Simulation summary

cesium peroxide (Immm), (001)-plane biaxial strain: +2.4% by r2SCAN -> largest O–ligand distance in the first coordination shell 1.513 Å, lattice strain Δd/d$_0$ of the (001) planes -1.115 %